{"formula": "Ba2HfS4", "sg": "I4/mmm, no. 139", "case": "p-type transport", "xc": "r2SCAN + SOC", "remark": "The undoped crystal's own electrons and holes change the coefficient by 10 μV/K or more up to 10¹⁸ per cm³ at 900 K, and the second set's often at heavier doping and lower temperature too. Those values hang on the gap, and on giving electrons and holes the same relaxation time. r2SCAN usually makes a gap too narrow. HSE06 gives these bands a gap of 1.62 eV", "largest ratio of power factor to scattering time at 300 K [×10¹⁰ W/(m K² s)]": 22, "largest ratio of power factor to scattering time at 600 K [×10¹⁰ W/(m K² s)]": 44, "largest ratio of power factor to scattering time at 900 K [×10¹⁰ W/(m K² s)]": 54}
{"formula": "Fe2VAl", "sg": "Fm-3m, no. 225", "case": "p-type transport", "xc": "r2SCAN + SOC", "remark": "The undoped crystal's own electrons and holes change the coefficient by 10 μV/K or more up to 10¹⁹ per cm³ at 300 K, up to 10²⁰ at 600 K and up to 10²⁰ at 900 K, and the second set's often at heavier doping and lower temperature too. Those values, of which some even have their sign reversed, hang on the gap, and on giving electrons and holes the same relaxation time", "largest ratio of power factor to scattering time at 300 K [×10¹⁰ W/(m K² s)]": 10, "largest ratio of power factor to scattering time at 600 K [×10¹⁰ W/(m K² s)]": 37, "largest ratio of power factor to scattering time at 900 K [×10¹⁰ W/(m K² s)]": 68}
{"formula": "BiInAl2S6", "sg": "C2/c, no. 15", "case": "free carriers (electrons)", "xc": "HSE06 + SOC", "largest ratio of power factor to scattering time at 300 K [×10¹⁰ W/(m K² s)]": 7.4, "largest ratio of power factor to scattering time at 600 K [×10¹⁰ W/(m K² s)]": 16, "largest ratio of power factor to scattering time at 900 K [×10¹⁰ W/(m K² s)]": 19}
{"formula": "Ag2InGaTe4", "sg": "I-4", "case": "holes", "xc": "r2SCAN + SOC", "remark": "The undoped crystal's own electrons and holes change the coefficient by 10 μV/K or more up to 10¹⁸ per cm³ at 600 K and up to 10¹⁹ at 900 K, and the second set's often at heavier doping and lower temperature too. Those values hang on the gap, and on giving electrons and holes the same relaxation time. r2SCAN usually makes a gap too narrow. HSE06 gives these bands a gap of 0.93 eV", "largest ratio of power factor to scattering time at 300 K [×10¹⁰ W/(m K² s)]": 5.3, "largest ratio of power factor to scattering time at 600 K [×10¹⁰ W/(m K² s)]": 17, "largest ratio of power factor to scattering time at 900 K [×10¹⁰ W/(m K² s)]": 31}